DFT results

* alpha-AlF3, interstitial Zn atom (Zn_i): r2SCAN with HSE06 band edges (remark: a further charge may be stable; a lower state may be missing) maximum stable charge state, q_max 2 e, lowest stable charge state 0.00 e
* ferroelectric orthorhombic HfO2, Ca on the Hf site (Ca_Hf): DD-RSH-CAM (remark: a further charge may be stable) maximum stable charge state, q_max 0.00 e, lowest stable charge state -2 e
* 2H-MoS2 (space group P63/mmc), Si on S's site: DFT-HSE06 maximum stable charge state, q_max 0.00 e
* AlN, interstitial Ru atom (Ru_i): DFT-HSE06 (remark: a lower state may be missing; this method missed its lab check) maximum stable charge state, q_max 3 e, lowest stable charge state -2 e
* rhombohedral ZnInGaO4 (space group R3m, No. 160), Ag on the In site (Ag_In): DD-RSH-CAM maximum stable charge state, q_max 2 e, lowest stable charge state -2 e
* monoclinic As2Te3, Hf on the As site (Hf_As), at the 4i position with 6 Te nearest neighbours at 2.87 Å on average: DD-RSH-CAM (remark: this method missed its lab check) maximum stable charge state, q_max 1 e, lowest stable charge state 0.00 e
* trigonal Te (space group P3121), Br on Te's site: DD-RSH-CAM (remark: this method missed its lab check) maximum stable charge state, q_max 1 e
* InSb, interstitial Cl atom (Cl_i): r2SCAN+rVV10 with HSE06 band edges (remark: a lower state may be missing; this method missed its lab check) maximum stable charge state, q_max 1 e, lowest stable charge state 0.00 e
* cubic Y2O3 (space group Ia-3), P on Y's site, on the 24d site with 6 O neighbours at a mean 2.28 Å: r2SCAN with HSE06 band edges (remark: a further charge may be stable) maximum stable charge state, q_max 2 e, lowest stable charge state 0.00 e
* GaSb, interstitial Zn atom (Zn_i): r2SCAN+rVV10 with HSE06 band edges (remark: a lower state may be missing; a charge may not be stable; a further charge may be stable) maximum stable charge state, q_max 2 e, lowest stable charge state 0.00 e
* triclinic HfZrO4 (space group P-1, No. 2), interstitial B atom (B_i), ordered alloy: DD-RSH-CAM (remark: a lower state may be missing; this method missed its lab check) maximum stable charge state, q_max 3 e, lowest stable charge state -1 e
* orthorhombic Ta3N5, Hf on the Ta site (Hf_Ta), at the 4c position, 6 × N at ⟨d⟩ = 2.08 Å: DD-RSH-CAM (remark: this method missed its lab check) maximum stable charge state, q_max 3 e, lowest stable charge state -1 e